amorphous SiO2 with 4.1 OH/nm², bis(2,4-dimethylpentadienyl)ruthenium adsorbed on a full inhibitor layer of bis(dimethylamino)dimethylsilane (bound by SiMe2(NMe2)2 + H* → SiC4H12N* + C2H7N; 2.1 per nm²), less one molecule per cell,, in-plane cell area 1.45 nm², pressure of the gas 10 Pa; transition-state theory on ωB97M-V//r²SCAN+rVV10 (remark: not checked against measurements; one patch of a glass that a learned potential made; the reference layer relaxed to a lower form; the slab has a lower form; with estimated vibrations); log10(θ) at adsorption-desorption equilibrium for the intact molecule, 250 °C, reactions ignored: -7.4